DFT results

Q: What does TASK give for a (V_O + 2H) defect near the interface of Al2O3 with the Ge(001) substrate (d = 0.4 Å from interface 1 (upper Ge(001)/a-Al2O3 interface) into amorphous Al2O3) (remark: one site in one model; the passivant doesn't stay bonded at the defect; includes a wider rearrangement of the stack; its rebonding leaves an atom further out short of a bond; the same calculation in HSE06 missed its lab check)?
A: The trap energy ET − EV for the +2/0 transition, referenced to the Ge valence band is 0.02 eV.

Q: What does DFT (r2SCAN) give for an H-decorated regular Ge-Ge bond near the GeO2/Ge(001) interface (1.1 Å from interface 1 on the Ge side) (remark: one site in one model; a metastable level in HSE06; the passivant doesn't stay bonded at the defect; the defect moves or rebonds away from this site; includes a wider rearrangement of the stack; the same calculation in HSE06 missed its lab check)?
A: The trap energy ET − EV for the +1/0 transition, referenced to the Ge valence band is 0.23 eV.